Simulation summary

HSE06 on r²SCAN geometries run on amorphous In-Ga-Zn-O (In:Ga:Zn = 2:2:1), O atom (bonded to 3 In and 1 Ga; 2.67 Å from the defect) at interstitial H (charge -1; as H on metal; nearest metals In at 1.8 Å, In at 2.1 Å, Ga at 3.3 Å, Zn at 3.4 Å and In at 3.6 Å) (remark: such values missed their lab check; a learned potential made the glass; usually not the lowest form at this charge; the sign means little, as η is near 1) finished: ¹⁷O quadrupolar coupling constant C_Q = 2.14 MHz